First-principles data

cubic red copper oxide (Pn-3m), zinc–zinc complex (ZnCu–ZnCu); HSE; magnetic moment (q = +2): 0 Bohr magnetons; magnetic moment (q = +1): 1 Bohr magnetons; magnetic moment (q = 0): 0 Bohr magnetons
theta-aluminum(III) oxide, gallium–gallium complex (GaAl–GaAl); HSE (remark: some electrons of Ga_Al–Ga_Al(-2) may be the host's own; the host may rearrange around Ga_Al–Ga_Al(-2)); ε(−2/0) − E_v: 6.52 eV; E_c − ε(−2/0): 0.05 eV
CsSb2F7 (C2/c), (100) surface, ending in half a plane of Cs over F; r²SCAN; half the trace of the surface stress tensor (tensile positive): -0.2 N/m
monoclinic Lu2WO6 (P2/c); r²SCAN; hull distance: 0.0 meV per atom; E_coh: 7.02 eV per atom; crystallographic density D_x: 9.75 g/cm^3; formation energy with SOC: -3.273 eV per atom